Computed values

| Formula | Space group | System | Method | Remark | Result | experiment |
|---|---|---|---|---|---|---|
| CH4N2Se | Pmc2_1 | at 2 GPa | HSE06+D3 | - | calculated minimum direct band gap 3.867 eV | - |
| Ca8Pd6CuAg | Fmm2 | -1.5% biaxial strain in the (100) plane | CHGNet 0.3.0 (machine-learned potential) | - | strain energy per atom 1.412 meV/atom; average in-plane normal stress (+ tensile, − compressive) -0.604 GPa | - |
| Ba2CoAuN | P4/mmm | -0.5% biaxial strain in the (001) plane | r2SCAN | - | mean atomic volume 23 Å^3/atom | - |
| GeCO4 | I-4 | - | CAM-B3LYP | - | lowest photon energy hν with α ≥ 10 μm⁻¹ 10.93 eV; spectral reflectance at 589 nm 4.733 %; RI at 589 nm 1.556; imaginary part of the refractive index at 589 nm 0.000; RI at 193 nm 1.632; imaginary part of the refractive index at 193 nm 0.000 | - |
| ZnGa4As4S | R3m | - | HSE06 | - | mean atomic volume 22 Å^3/atom | - |
| TaCoIrAl5 | P2 | P2 order | HSE06 | doubtful: it includes the strain energy of another functional's geometry | ΔE vs. Pmm2 order 43.28 meV/atom | - |
| CN6O | Pnma | +1.5% biaxial strain in the (001) plane | r2SCAN0 | - | calculated minimum direct band gap 5.857 eV | - |
| ZnSnF6 | R-3 | - | HSE06 | - | calculated minimum direct band gap 6.128 eV | - |
| ordered Cd0.5Zn0.5Te | P-4m2 | +2% uniaxial strain along [110] | HSE06 | - | lowest photon energy hν with α ≥ 10 μm⁻¹ 2.991 eV; spectral reflectance at 589 nm 24.71 %; RI at 589 nm 2.970; imaginary part of the refractive index at 589 nm 0.141; RI at 193 nm 1.979; imaginary part of the refractive index at 193 nm 1.885 | - |
| L12 AuCu3 | Pm-3m | - | SevenNet-l3i5 (machine-learned potential) | - | Voigt–Reuss–Hill shear modulus 36.57 GPa; isotropic Young's modulus in the Voigt–Reuss–Hill (VRH) scheme 101.3 GPa; C11 174.0 GPa; C12 133.8 GPa; C44 54.58 GPa; polycrystalline Poisson's ratio ν (Hill average) 0.385 | C11 187 GPa (L1_2, single crystal, 298 K), C12 138.3 GPa (single crystal), C44 68 GPa (L1_2, single crystal, 298 K); AuCu3 (fcc, Fm-3m): Young's modulus 114.74 GPa (polycrystal) |
| Co2Fe2Ni3 | Cm | - | SevenNet-l3i5 (machine-learned potential) | - | bulk modulus K 179 GPa | - |
| Zn4HgSeTe4 | P1 | +2.4% biaxial strain in the (001) plane | Stillinger-Weber (force field) | - | strain energy per atom 7.998 meV/atom; average in-plane normal stress (+ tensile, − compressive) 1.887 GPa | - |